Computed values

Q: What does rev-vdW-DF2 give for the reaction Ti(CH3)2Cp2(g) + NH3(g) → TiN(s) + 2 CpH(g) + CH3(g) + CH4(g) (remark: this method missed its lab check, putting depositions too far uphill)?
A: The ΔE_el for the reaction is 0.03 eV, the ΔG_rxn (200 °C, each gas at 1 bar) is -1.64 eV, the ΔG_rxn (300 °C, each gas at 1 bar) is -1.93 eV and the ΔG_rxn (400 °C, each gas at 1 bar) is -2.22 eV.

Task: estimate the LDA on r²SCAN+rVV10 geometries result for a ferroelectric o-phase (Pca21) Hf₀.₅Zr₀.₅O₂ (001) layer between two grounded O-terminated RuO₂ (100) contacts (8 cation planes thick, ordered alloy, rutile RuO2 strained to fit the film, abrupt single-domain model, polarization counted from cubic fluorite, with 1 O removed for each outermost cation at its top interface, polarized away from the top interface) (remark: not checked against measurements; an electrode reconstructed; sensitive to spin).
Answer: internal electric field along the film normal (positive along the polarization) -2.4 MV/cm

Q: What does LC-ωPBE-D3(BJ)/SMD//B3LYP-D4 give for acid hydrolysis of the Ge–Si bond in the SiGe cluster model Ge(SiH₃)₂(OH)-SiH₃ by aqueous H₃O⁺ (adduct-free direct pathway, 1 M etchant, 3 added explicit waters) (remark: this method missed its lab check; probably too high, as the hydronium must stay beside the bond; ωB97M-V's barriers for Ge and SiGe are far above those from measured etch rates)?
A: The ΔG‡ at 25 °C (maximum rise in G from the reactants or any prior minimum) is 191.1 kJ/mol and the log10 of the Eyring rate constant per bond (s⁻¹) at 25 °C and 1 M etchant is -20.7.

Q: What does PBE0-D3(BJ) on r²SCAN+rVV10 geometries give for one H2 molecule in amorphous Si4O5N2 (at one cell's bottleneck, in a ring of 7 Si, 4 N and 3 O atoms, centred 2.22 Å from the nearest atom of the undisturbed glass, closest contact H to O 2.25 Å) (remark: not checked against measurements; a learned potential made the glass)?
A: The E_a for permeation (highest transition state on the easiest route through the glass vs. the free gas) is 0.20 eV and the diffusion barrier (highest point on the lowest-barrier path through the glass, relative to the lowest-energy site) is 0.34 eV.

Q: What does PBEsol at r²SCAN's lattice give for the boron–chromium complex (B(Si)–Crᵢ) in diamond cubic Si in Fd3̄m (charge +1, Cs but nearly C3v symmetry, local vibrational mode: the highest of 2)?
A: The harmonic vibrational frequency (64-site supercell, single k-point) is 641 cm-1.

Task: estimate the r²SCAN result for Sr-substituted polar orthorhombic HfO₂ with Sr on 3.12% of cation sites, having compensating vacancies on 1.56% and uncompensated vacancies on 3.12% of its O sites (zero stress, single Hf₃₁SrO₆₁ SQS cell, homogeneous polarization switching with polar and spacer layers interchanged) (remark: not checked against measurements).
Answer: ferroelectric switching barrier 73.6 meV per formula unit, end-point energy difference of the switching path (final minus initial) at fixed dopant arrangement 33.8 meV per formula unit and P_s along c (ΔP/2) 46.0 μC/cm2

Task: estimate the TASK on r²SCAN geometries result for AlSb (F-43m) with Ge on 6.25% of the Sb sites (1.1×10²¹ cm⁻³) (periodic array of neutral dopants, at the undoped r2SCAN+rVV10 lattice, no spin-orbit coupling) (remark: not checked against measurements).
Answer: hole Fermi energy E_v − E_F of the undoped host at equal hole density in the rigid-band approximation 0.283 eV and Fermi-level density of states N(E_F) for the same number of holes in rigid host bands 5.9e+21 per eV per cm³

Q: What does r²SCAN-D4//ωB97X-D3(BJ) give for the post-reaction complex for the gas-phase ligand metathesis MoO₂I₂ + Al(C₂H₅)₃ → MoO₂(C₂H₅)I + Al(C₂H₅)₂I (spin singlet) (remark: not checked against measurements)?
A: The enthalpy at 298 K with respect to the infinitely separated reactants is -147.5 kJ/mol.

Q: What does HSE give for self-trapped holes (a peroxide at charge +2) in amorphous InGaZnO4 of low density (5.53 g/cm³) (E_F at the CBM, relative to the defect-free film) (remark: a learned potential made the glass; not checked against measurements, and a related check on crystals missed)?
A: The standard deviation of the site-resolved formation energy at the valence band maximum (q = +2) is 0.47 eV.

Q: What does HSE give for an arsenic-on-indium substitution in InAlP₂ in P4̄m2 (atoms exchanged with reservoirs of the pure elements) (remark: not checked against measurements)?
A: The energy of defect formation with the Fermi level at the gap centre is 2.33 eV, the ground-state defect charge for E_F − E_V = E_g/2 is 0.00 e, the defect formation energy ΔH_D,q (q = +2, E_F = E_V) is 0.53 eV, the defect formation energy ΔH_D,q (q = +1, E_F = E_V) is 1.25 eV, the defect formation energy ΔH_D,q (q = 0, E_F = E_V) is 2.33 eV and the defect formation energy ΔH_D,q (q = -1, E_F = E_V) is 4.45 eV.

Task: estimate the ωB97M-V//ωB97X-D3(BJ) result for the gas-phase reaction Cu(acac)2 + SiHCl₃ → Cu(SiCl₃)(acac) + Hacac (Hacac: acetylacetone (enol), acac: acetylacetonate) (remark: not checked against measurements).
Answer: heat of reaction ΔH at 298 K 105.7 kJ/mol, ΔG_rxn (100 °C, 1 bar) 93.7 kJ/mol, ΔG_rxn (200 °C, 1 bar) 91.0 kJ/mol, ΔG_rxn (300 °C, 1 bar) 88.4 kJ/mol and ΔG_rxn (400 °C, 1 bar) 85.9 kJ/mol

Q: What does HSE give for the nitrogen–hydrogen complex (N(As)–Hᵢ) in zinc-blende GaAs (N↑ − N↓ equivalent to 1 μB at q = 0 and 0 μB at q = -1, higher-lying local minimum at q = -1) (remark: such values missed their lab check)?
A: The Franck–Condon shift d_FC in charge state 0, from the geometry of charge state -1 is 0.34 eV, the S_HR in charge state 0, from the geometry of charge state -1 is 22, the effective phonon energy ħΩ in charge state 0, along the 0/-1 configuration coordinate is 15 meV, the Franck–Condon shift d_FC in charge state -1, from the geometry of charge state 0 is 0.26 eV, the S_HR in charge state -1, from the geometry of charge state 0 is 17 and the effective phonon energy ħΩ in charge state -1, along the 0/-1 configuration coordinate is 15 meV.

Task: estimate the r²SCAN result for a C dangling bond (backed by three C, a C on a Si site of the top layer) with added O near the interface of SiO2 on the polar faces of 4H-SiC (model 4) (interface 1 (SiO₂ on the silicon face, (0001), of 4H-SiC), 1.1 Å into the 4H-SiC) (remark: one site in one model; a lower structure may be missing; the defect moves or rebonds away from this site; its depth differs with its charge; the same calculation in HSE06 missed its lab check).
Answer: position of the 0/-1 charge transition level relative to the valence-band maximum of 4H-SiC 1.38 eV

Task: estimate the GGA-PBEsol result for a single Co adatom on Al(111) with Ti in a quarter of its top layer (remark: not checked against measurements; the adatom is metastable, as it's lower once it enters or rearranges the surface; functionals disagree on its spin; the added element's arrangement is assumed).
Answer: hopping diffusion barrier E_hop along the lowest-barrier direction 0.660 eV

Task: estimate the r²SCAN+rVV10 result for the reaction MoCl4* → MoCl3* + Cl* (further dissociation; following MoCl5 → MoCl4* + Cl*; the grafted Mo is bonded to three Rh of the surface) on adsorbate-free Rh(111) (0.99 nm² surface cell) (remark: r2SCAN+rVV10's magnetism here may be an artefact).
Answer: ZPVE correction to the activation barrier -0.01 eV and zero-point energy correction to the reaction energy -0.01 eV

Task: estimate the HSE06 ΔSCF on r²SCAN+rVV10 geometries result for a Ti atom (bonded to 4 O, and to O of the surface) of intact adsorbed Ti(OiPr)4 on bare MgO(100) (coverage 0.57 per nm²) (remark: not checked against measurements; less sure, as electrons probably drifted into a level that the hole pulls down; less sure for a transition metal in a compound).
Answer: core-level Ti 2p3/2 binding-energy shift (relative to Ti bonded to 4 O in gaseous Ti(OiPr)4) -0.42 eV

Task: estimate the GGA-PBEsol result for the band of the C-C stretch of CH3 bonded to C (mixed with the rock of CH2 bonded to C and Ru; the higher in wavenumber of 2 such; one mode per cell) at the reacting site after the step Ru(dmbd)(CO)3 → Ru(dmbd)(CO)2* + CO* (dmbd = 2,3-dimethylbutadiene) on adsorbate-free Mo(110) (cell area 1.1 nm²) (remark: such values missed their lab check in r2SCAN+rVV10; the product may have lower forms).
Answer: harmonic wavenumber 895 cm-1

Task: estimate the RPBE on rescaled rev-vdW-DF2 geometries result for substitutional Ti at the Co site 1.9 Å below the Co/Si-terminated CoSi₂(110) surface (titanium relaxes away from the ideal site) (remark: the same calculation in rev-vdW-DF2 missed its lab check on pure metals; metastable, as the impurity lies lower away from the site).
Answer: Ti-on-Co substitutional formation energy E_form with chemical potentials from the elemental solids (Co ferromagnetic) 1.31 eV

Q: What does r²SCAN ΔSCF on r²SCAN+rVV10 geometries give for a W atom (bonded to O and 4 Cl, and to Ni of the surface) of intact adsorbed WOCl4 on bare NiAl(110) (coverage 1.08 per nm²) (remark: its lab check passed, but had no case like this; partly dissociated, with a bond stretched by over 18%; its calibration, in a metal, may not carry over; less sure for a transition metal in a compound)?
A: The W 4f7/2 BE (vs. E_F, one-point calibration to experiment) is 32.87 eV.

Q: What does rev-vdW-DF2//r²SCAN+rVV10 give for the ligand transfer F* + Sn(acac)2 → acac* + SnF(acac), which hands acac to a top Sn atom (originally bonded to 5 O and 1 F) on fluorinated rutile SnO2(110), with 9.3 F per nm² (1.29 nm² cell) (remark: not checked against measurements; a structure isn't fully relaxed; its electronic state is in doubt; sensitive to the slab's thickness)?
A: The adsorption energy E_ads prior to reaction, with negative values for exothermic adsorption is -3.99 eV.

Q: What does r²SCAN+rVV10//rev-vdW-DF2 give for SiH₂Cl on Si-terminated tetragonal WSi₂(112) in the presence of preadsorbed fluorine (16.9 × 10¹⁴ atoms/cm²) (surface cell area 1.24 nm²) (remark: the same calculation in rev-vdW-DF2 missed its lab check on clean surfaces; the surface itself rearranges; the layer rearranges into a lower form than its reference; the layer has a lower arrangement that the search missed; may include a further rebuilding of the surface)?
A: The formation energy taking SiH₄(g), HCl(g) and H₂(g) as reference states is -0.54 eV and the E_ads − E_ads(clean surface), positive if weaker is 1.26 eV.

Task: estimate the r²SCAN molecular dynamics result for one impact of a neutral 25 eV Ar atom on Si₀.₅Ge₀.₅(100)-(2×1):Cl surface with one Cl bonded to each dimer atom (impinging normally, impact parameters 0.53 Å (Cl, 2.0 Å above the top) and 1.22 Å (Ge, at the top), slab 0 K, at the peak-force instant for the projectile) (remark: the slab is thin for this impact; one trajectory, not a mean).
Answer: depth of the incident particle beneath the highest host atom (negative when above) -3.23 Å

Q: What does HISS give for an As dangling bond (backed by one As, one Ga and one In) with added OH near the interface of Al₂O₃ on As-terminated In₀.₅Ga₀.₅As(001) (1.3 Å from interface 2 on the In₀.₅Ga₀.₅As side, bottom As-terminated In₀.₅Ga₀.₅As(001) surface in contact with Al₂O₃) (remark: one site in one model; one charge is only metastable; a lower structure may be missing; the passivant doesn't stay bonded at the defect; the defect moves or rebonds away from this site; its depth differs with its charge; the same calculation in HSE06 missed its lab check)?
A: The ε(-1/-2) − E_VBM, In₀.₅Ga₀.₅As is -0.23 eV.

Q: What does r²SCAN+rVV10 give for an N atom (bonded to 3 Si, and to Ti of the surface) of intact adsorbed trisilylamine on (001)-oriented anatase TiO₂ after surface hydroxylation (4.7 × 10¹⁴ terminal OH groups/cm²) (surface coverage 0.78 nm⁻²) (remark: the real surface's full reconstruction is left out)?
A: The d_min(N–Si) is 1.76 Å, the length of the longest nitrogen–silicon bond is 1.91 Å, the N–Ti(surf) bond length is 2.26 Å and the z − z(top heavy atom of the adsorbate-free surface) is 0.7 Å.

Task: estimate the r²SCAN on HSE06 geometries result for a vanadium-on-silicon substitution in 3C-SiC in F4̄3m (3C polytype, charge -1, spin 1, about Td symmetry, nucleus: C with 3 Si at 1.85 Å and 1 V at 2.02 Å, 2.02 Å from the atom with the most spin, mean of 4 alike) (remark: in a test radical the isotropic part was over 25% off the all-electron value).
Answer: isotropic ¹³C hyperfine coupling constant -11.6 MHz and anisotropic ¹³C HFC A_aniso (A∥ = A_iso + 2A_aniso) 0.37 MHz

Q: What does HISS give for Si on N's site with added H near the interface of Si3N4 on the polar faces of GaN (d = 3.9 Å into GaN, interface 1: Ga-polar GaN(0001)/Si₃N₄) (remark: one site in one model; includes a wider rearrangement of the stack; its depth differs with its charge; not checked against measurements)?
A: The passivation energy referenced to molecular H₂ (negative = exothermic, E_F at mid-gap of GaN) is 0.65 eV.

Task: estimate the r²SCAN+rVV10 result for single Cr adatom on a freestanding 1T-PtSe₂ monolayer (remark: the same atoms are lower as another defect; such values missed their lab check).
Answer: (+1/0) defect level above the top of the valence band 0.70 eV, (+1/0) defect level below the bottom of the conduction band 0.88 eV, defect level ε(+1/0) with respect to the vacuum level -5.25 eV, (0/−1) defect level above the top of the valence band 1.38 eV, (0/−1) defect level below the bottom of the conduction band 0.19 eV and defect level ε(0/-1) with respect to the vacuum level -4.57 eV

Task: estimate the GGA-PBEsol result for interstitial H at the Σ5 (210)[001] symmetric tilt grain boundary in fcc Cu (H boundary coverage Γ = 1/(0.14 nm²), extension normal to the boundary at 0 K with the in-plane lattice clamped, bicrystal with 30 sites, least width 3.6 Å and 12 Å between adjacent boundaries) (remark: not checked against measurements; usually a few % past an instability).
Answer: ideal tensile strength (maximum normal stress) 17.0 GPa

Task: estimate the LAK ΔSCF on r²SCAN geometries result for an O atom (neighbours Zn at 1.99 Å (which has 4 O), In at 2.14 Å (5 O), In at 2.23 Å (6 O), In at 2.34 Å (6 O)) in non-crystalline In–Ga–Zn oxide with [In]:[Ga]:[Zn] = 4:1:1 (defect-free, melt-quenched sample 6) (remark: not checked against measurements; a learned potential made the glass).
Answer: O 1s core-level binding energy shift relative to the O average in the defect-free film 0.04 eV

Task: estimate the r²SCAN result for the Cl_O defect in a-In-Ga-Zn-O with a cation ratio of In:Ga:Zn = 10:1:1 (charge +1, as a chloride ion, with Cl bonded to In at 2.50 Å, In at 2.64 Å) (remark: a learned potential made the glass).
Answer: wavenumber of the highest harmonic normal mode of the defect in a frozen host 255 cm-1 and Bader charge of that Cl -0.64 e

Task: estimate the PBEsol ΔSCF on r²SCAN geometries result for the indium–hydrogen complex (In(Ga)–Hᵢ) in wurtzite GaN (charge -1, atom: N with 3 Ga at 1.89 to 1.95 Å and 1 In at 2.14 Å, 2.1 Å from the defect) (remark: such values missed their lab check).
Answer: N 1s XPS chemical shift relative to the defect-free host -0.97 eV

Task: estimate the r²SCAN+rVV10 result for the reaction O-SiMe3* + Zr(NMe2)4 → O-Zr(NMe2)3* + SiMe3(NMe2) (inhibitor's displacement; following O-H* + SiMe3(NMe2) → O-SiMe3* + HNMe2; the grafted Si is bonded to one O of the surface) on low-cristobalite SiO₂(101) with 4.9 single silanol groups per square nanometre (1.63 nm² surface cell) (remark: not checked against measurements).
Answer: E_ads of the unreacted molecule (negative = bound) -1.03 eV and reaction energy at the most stable site found, from separated reactants to separated products -0.89 eV